Simulation summary

With HISS, we obtain for Na substituting for Al (Na_{Al}) in w-AlN (net spin 2 μB at charge 0 and 1 μB at charge -1, in a metastable form at charge -1) (remark: such values missed their lab check) a vertical emission energy for radiative electron capture at charge state 0 of 3.86 eV, a vertical photoionization energy for electron emission from charge state -1 of 5.63 eV, a photon energy of vertical emission on hole capture at charge -1, if radiative of 0.99 eV and a vertical optical transition energy for hole ionization at q = 0 of 2.76 eV.
Calculations on the Cu–Sc complex (Cu_{i}–Sc_{Hf}) in monoclinic HfO2 (net spin 1 μB at charge -1 and 0 μB at charge -2) with hybrid DFT (HSE06) (remark: one charge is never the lowest (negative U); the host also self-traps holes; such energies were too low in their lab check) yield a photon energy of vertical emission on hole capture at charge -2, if radiative of 3.91 eV.
Calculations on the vacancy–Zn complex (V_{In}–Zn_{In}) in bixbyite In2O3 (on the In site with 6 O neighbours at a mean 2.18 Å and the In site with 6 O neighbours at a mean 2.19 Å, net spin 4 μB at charge +2 and 3 μB at charge +1) with HISS (remark: the same atoms are lower as another defect; the spin is unsure; such values missed their lab check) yield a vertical emission energy for radiative electron capture at charge state +2 of 1.34 eV.
Calculations on Au substituting for Zr (Au_{Zr}) in monoclinic ZrO2 (net spin 1 μB at charge +2 and 0 μB at charge +1, in a metastable form at charge +1) with DD-r2SCAN (remark: such values missed their lab check) yield a vertical emission energy for radiative electron capture at charge state +2 of 3.99 eV.
With DFT (r2SCAN), we obtain for Pt on In's site in zinc-blende InP [F-43m] (net spin 2 μB at charge +1 and 3 μB at charge 0) (remark: the spin is unsure; such energies were too low in their lab check) a vertical emission energy for radiative electron capture at charge state +1 of 0.71 eV, a vertical photoionization energy for electron emission from charge state 0 of 0.91 eV, a photon energy of vertical emission on hole capture at charge 0, if radiative of 0.12 eV and a vertical optical transition energy for hole ionization at q = +1 of 0.32 eV.
With hybrid DFT (HSE06), we obtain for Ta at an interstitial site (Ta_{i}) in α-Al2O3 (net spin 0 μB at charge +3 and 1 μB at charge +2, in a metastable form at charge +2) (remark: one charge is never the lowest (negative U); it has rearranged away from the named sites; such energies were too low in their lab check) a vertical emission energy for radiative electron capture at charge state +3 of 1.57 eV, a vertical photoionization energy for electron emission from charge state +2 of 3.87 eV, a photon energy of vertical emission on hole capture at charge +2, if radiative of 4.25 eV and a vertical optical transition energy for hole ionization at q = +3 of 6.55 eV.
Calculations on the F–Li complex (F_{i}–Li_{Zn}) in ZnGaInO4 [P2/m] (with its cations ordered, net spin 3 μB at charge +1 and 2 μB at charge 0, in a metastable form at charge 0) with HISS (remark: the same atoms are lower as another defect; such values missed their lab check) yield a vertical emission energy for radiative electron capture at charge state +1 of 1.72 eV and a vertical optical transition energy for hole ionization at q = +1 of 2.33 eV.
With HISS, we obtain for the C–Bi complex (C_{i}–Bi_{Si}) in diamond cubic Si (net spin 1 μB at charge 0 and 0 μB at charge -1) (remark: such values missed their lab check) a vertical emission energy for radiative electron capture at charge state 0 of 0.23 eV, a vertical photoionization energy for electron emission from charge state -1 of 0.48 eV, a photon energy of vertical emission on hole capture at charge -1, if radiative of 0.95 eV and a vertical optical transition energy for hole ionization at q = 0 of 1.19 eV.
Calculations on N on O's site next to a vacancy of Ga in β-Ga2O3 [C2/m] (on the Ga site with 4 O neighbours at a mean 1.84 Å and the O site with 3 Ga neighbours at a mean 1.87 Å, net spin 1 μB at charge -1 and 0 μB at charge -2, in a metastable form at charge -2) with DD-r2SCAN (remark: one charge is never the lowest (negative U); the host also self-traps holes; such values missed their lab check) yield a photon energy of vertical emission on hole capture at charge -2, if radiative of 2.78 eV.
Calculations on Si on Hf's site in HfZrO4 [Pc] (net spin 1 μB at charge -1 and 0 μB at charge -2) with DFT (r2SCAN) (remark: a lower electronic state was found; the host also self-traps holes; such energies were too low in their lab check) yield a photon energy of vertical emission on hole capture at charge -2, if radiative of 3.09 eV.
Calculations on the H–S complex (H_{i}–S_{As}) in zinc blende GaAs (net spin 0 μB at charge +2 and 1 μB at charge +1, in a metastable form at charge +1) with DD-r2SCAN (remark: one charge is never the lowest (negative U); the pair isn't bound at some charges; such values missed their lab check) yield a vertical emission energy for radiative electron capture at charge state +2 of 0.15 eV, a vertical photoionization energy for electron emission from charge state +1 of 0.88 eV, a photon energy of vertical emission on hole capture at charge +1, if radiative of 0.47 eV and a vertical optical transition energy for hole ionization at q = +2 of 1.20 eV.
Calculations on the Be–B complex (Be_{Ga}–B_{Ga}) in wurtzite GaN (net spin 1 μB at charge 0 and 0 μB at charge -1) with HISS (remark: the pair isn't bound at some charges; such values missed their lab check) yield a vertical emission energy for radiative electron capture at charge state 0 of 1.55 eV and a vertical optical transition energy for hole ionization at q = 0 of 2.51 eV.
With HISS, we obtain for Al substituting for C (Al_{C}) in 4H-SiC [P6_3mc] (on the hexagonal site of C, net spin 2 μB at charge +1 and 1 μB at charge 0) (remark: the same atoms are lower as another defect; the spin is unsure; such values missed their lab check) a vertical emission energy for radiative electron capture at charge state +1 of 1.66 eV, a vertical photoionization energy for electron emission from charge state 0 of 2.51 eV, a photon energy of vertical emission on hole capture at charge 0, if radiative of 1.17 eV and a vertical optical transition energy for hole ionization at q = +1 of 2.02 eV.
With HISS, we obtain for the O–O complex (O_{i}–O_{i}) in beta-Si3N4 [P6_3/m] (net spin 0 μB at charge 0 and 1 μB at charge -1, in a metastable form at charge -1) (remark: a lower electronic state was found; such values missed their lab check) a vertical emission energy for radiative electron capture at charge state 0 of 2.67 eV, a vertical photoionization energy for electron emission from charge state -1 of 5.58 eV, a photon energy of vertical emission on hole capture at charge -1, if radiative of 1.04 eV and a vertical optical transition energy for hole ionization at q = 0 of 3.96 eV.